When Hf2ZnCu in P4/mmm is calculated with PBEsol, the formation energy from the elements is -0.14 eV atom⁻¹.

When Ga6NiCa in P4/mmm is calculated with PBEsol, the formation energy from the elements is -0.39 eV atom⁻¹.

We ran r2SCAN on Al4In2P3Sb3 in P3m1 and found that its formation energy from the elements is -0.37 eV atom⁻¹.

We ran HSE06 on MgCd2S2Te in P3m1 and found that its formation energy from the elements is -0.89 eV atom⁻¹.

When CuFeP in P4/nmm is calculated with SevenNet-l3i5 (machine-learned potential), the formation energy from the elements is -0.30 eV atom⁻¹.

When Mo3TiSi2C6 in P3m1 is calculated with PBEsol, the formation energy from the elements is 0.23 eV atom⁻¹.

When BiGa6Ca3Sb2 in C2/m is calculated with TM (remark: doubtful: it includes the strain energy of another functional's geometry), the formation energy from the elements is -0.39 eV atom⁻¹.

When Zn4Pt2Ba in I4/mmm is calculated with mBEEF, the formation energy from the elements is -0.39 eV atom⁻¹.